Computed values

Q: What does DFT-HSE06 give for Be hopping along Si¹⁺-O-Si⁴⁺ at a Si(110)/SiO2 interface, model C (across 10: Si-O-Si 135°) at +3.0% strain with charge +1?
A: The formation energy relative to the atom in crystalline Si and a host with the same charge is -1.85 eV and the migration barrier is 1.17 eV.

Task: estimate the DFT-HSE06 result for Al migration in charge state +1 along the O-Si⁴⁺-O path at the Si(110)/SiO2 interface under +1.5% strain (model E, around site 25, Si-O-Si angles 157° and 138°).
Answer: formation energy relative to the atom in crystalline Si and a host with the same charge 0.826 eV and energy change in the hop -0.124 eV

Q: What does PET-MAD (a learned potential) give for Ga hopping along Si⁰-Si³⁺-O at a rough Si(001)/SiO2 interface (entry 2: Si-Si 2.27 Å, Si-O-Si 124°) with charge +1?
A: The formation energy relative to the atom in crystalline Si and a host with the same charge is 0.7 eV and the energy change in the hop is 3.30 eV.

Q: What does PET-MAD (a learned potential) give for Ca hop via O–Si⁴⁺–O in a-SiO2 (model A, site 110, θ(Si–O–Si) = 150°, 144°, q = +2)?
A: The formation energy relative to the atom in crystalline Si and a host with the same charge is -4.17 eV and the energy change in the hop is 2.79 eV.

Q: What does PET-MAD (a learned potential) give for potassium in the +1 charge state moving along the Si(III)-O-Si(IV) bridge (no. 8, bridging angle 133°) at the interface between (111)-oriented silicon and SiO2 (model A, strained by -2.4%)?
A: The formation energy relative to the atom in crystalline Si and a host with the same charge is -4.59 eV and the migration barrier is 0.0819 eV.

Task: estimate the PET-MAD (a learned potential) result for argon hopping along the O-Si⁴⁺-O unit at site 16, with Si-O-Si bond angles of 143° and 152°, at the +2.0%-strained SiO2/Si(001) interface (model B, net charge +1).
Answer: formation energy relative to the atom in crystalline Si and a host with the same charge -6.72 eV and migration barrier 4.41 eV

Task: estimate the PET-MAD (a learned potential) result for O hopping along Si⁰-Si²⁺-O at a thick Si(001)/SiO2 interface, model D (entry 16: Si-Si 2.31 Å, Si-O-Si 132°) with charge +1.
Answer: formation energy relative to the atom in crystalline Si and a host with the same charge -0.613 eV and energy change in the hop 5.19 eV

Task: estimate the PET-MAD (a learned potential) result for H hopping along Si⁰-Si²⁺-O at a thick Si(001)/SiO2 interface, model D (entry 16: Si-Si 2.31 Å, Si-O-Si 132°) with charge +1.
Answer: formation energy relative to the atom in crystalline Si and a host with the same charge -0.112 eV and energy change in the hop 0.0677 eV